tetragonal ZrNi2Si2 (P4/nmm, tetragonal) by PET-OMat-S (machine-learned potential) => bulk modulus 167 GPa
tetragonal Li4Sr4BiSb3 (I4mm, tetragonal) by DFT-r2SCAN => bulk modulus 35 GPa
Mg4SiGe (P4/mmm) by DFT-r2SCAN => bulk modulus 58 GPa
orthorhombic Ca2CuAu (Cmmm, orthorhombic) by DFT-PBEsol => bulk modulus 49 GPa
rhombohedral Cd4La3GdPd8 (R-3m, rhombohedral) by MACE-MPA-0 (machine-learned potential) => bulk modulus 65 GPa
cubic perovskite RbCaH3 by DFT-HSE06 => bulk modulus 25 GPa
tetragonal YRh2Sn (I4/mmm, tetragonal) by MACE-MPA-0 (machine-learned potential) (remark: doubtful: it relaxed to a cell whose proportions differ from the given one's by over 8%) => bulk modulus 116 GPa
monoclinic Ti3Mo5 (C2/m, monoclinic) by EAM (force field) => bulk modulus 186 GPa
Hf4Pd2Ag5Au (I4mm) by MACE-MPA-0 (machine-learned potential) => bulk modulus 140 GPa
triclinic LaY2Ni2Au2 (P-1, triclinic) by MACE-MPA-0 (machine-learned potential) => bulk modulus 73 GPa
cubic Hf2FeCu (Fm-3m, cubic) by DFT-PBEsol => bulk modulus 161 GPa
monoclinic Ga2Te4Se (C2/m, monoclinic) by HSE06+D3(BJ) => bulk modulus 29 GPa
orthorhombic TiCoAs (Pnma, orthorhombic) by SevenNet-l3i5 (machine-learned potential) => bulk modulus 148 GPa
tetragonal CaY2Cu (P4/mmm, tetragonal) by DFT-PBEsol => bulk modulus 41 GPa
orthorhombic Ti3Rh (Cmcm, orthorhombic) by DFT-PBEsol => bulk modulus 157 GPa
tetragonal ZrFeNiSi2 (I-4m2, tetragonal) by MACE-MPA-0 (machine-learned potential) => bulk modulus 166 GPa
tetragonal CaFeSn3 (I4mm, tetragonal) by DFT-PBEsol => bulk modulus 62 GPa
tetragonal Co4NiSi10 (I4/mmm, tetragonal) by GFN1-xTB (tight binding) => bulk modulus 148 GPa
monoclinic GeO2 (C2/m, monoclinic) by DFT-r2SCAN => bulk modulus 196 GPa [lab value: GeO2 (argutite, P42/mnm): bulk modulus 258 GPa (isothermal)]
orthorhombic Zr2PdSi2 (Immm, orthorhombic) by DFT-PBEsol => bulk modulus 165 GPa
beta-La by DFT-r2SCAN => bulk modulus 23 GPa [lab value: bulk modulus 23.1 GPa (fcc)]
hexagonal Mg2FeGa3 (P63/mmc, hexagonal) by MACE-MPA-0 (machine-learned potential) => bulk modulus 65 GPa
cubic CsBaIrH6 (F-43m, cubic) by DFT-PBEsol => bulk modulus 31 GPa
orthorhombic TaNbRu3 (Cmcm, orthorhombic) by MACE-MPA-0 (machine-learned potential) => bulk modulus 210 GPa